DFT-PBEsol predicts that ScBiO3 (space group Cc, no. 9) (+3% biaxial strain in the (100) plane, other dimensions held) has a mean in-plane stress, positive in tension of 5.804 GPa.
DFT-PBEsol predicts that CdZnIn4O8 (space group R3m, no. 160) (+1.6% biaxial strain in the (0001) plane, other dimensions held) has a mean in-plane stress, positive in tension of 5.192 GPa.
rev-vdW-DF2 gives BN (space group Fmm2) (-2% biaxial strain in the (010) plane) a mean in-plane stress, positive in tension of -23.82 GPa.
BKS (force field) gives SiO2 (space group Cc, no. 9) (+0.8% biaxial strain in the (010) plane) (remark: doubtful: it relaxed to a cell whose proportions differ from the given one's by over 8%) a mean in-plane stress, positive in tension of 1.221 GPa.
DFT-PBEsol predicts that AgAuSn8 (space group C222) (+2% biaxial strain in the (100) plane) has a mean in-plane stress, positive in tension of 1.724 GPa.
MS0 predicts that AuInTe2 (space group P1, no. 1) (-0.8% biaxial strain in the (001) plane) has a mean in-plane stress, positive in tension of -0.246 GPa.
DFT (LDA) gives Ag2AsS3 (space group Imm2, no. 44) (-4.5% biaxial strain in the (100) plane) a mean in-plane stress, positive in tension of -3.795 GPa.
GAM predicts that In4N2PSb (space group P3m1, no. 156) (-3% biaxial strain in the (0001) plane) has a mean in-plane stress, positive in tension of -2.940 GPa.
DFT-HSE06 predicts that Si4GeSn3 (space group R3m, no. 160) (+2% biaxial strain in the (0001) plane, other dimensions held) has a mean in-plane stress, positive in tension of 2.791 GPa.
DFT-PBEsol predicts that thortveitite (Sc2Si2O7) (space group C2/m) (+3% biaxial strain in the (100) plane) has a mean in-plane stress, positive in tension of 7.155 GPa.
SOGGA11 gives WSe3 (space group Pm-3m, no. 221) (+0.8% biaxial strain in the (001) plane) a mean in-plane stress, positive in tension of 1.347 GPa.
vdW-DF2 predicts that Hf2Ti2SSe7 (space group P3m1, no. 156) (+2% biaxial strain in the (0001) plane, other dimensions held) has a mean in-plane stress, positive in tension of 2.250 GPa.